[r2SCAN] TiNbP2 (P-3m1): magnetization M = 0.00 μB/atom
[r2SCAN+U] Na6Mn2V4O15 (P2/c, No. 13): magnetization M = 0.37 μB/atom
[r2SCAN] Sr2MnIr4Ge3 (P-4m2, No. 115): magnetization M = 0.00 μB/atom
[r2SCAN] Hf3Ti2In3 (P63/mcm): magnetization M = 0.00 μB/atom